Computed values

When (Nb, N) co-substituted perovskite SrZrO3 (1 Nb on Zr sites and 1 N on O sites per 8 formula units) (lowest-energy configuration found, zero stress, space group P1) is calculated with r2SCAN+rVV10 (remark: not checked against measurements), the mean strontium–ligand distance is 2.682 Å, the min. Sr bond length is 2.482 Å, the effective co-ordination number of strontium is 8, the maximum displacement of strontium atoms from their ideal sites is 0.21 Å, the mean zirconium–ligand distance is 2.096 Å and the min. Zr bond length is 2.055 Å.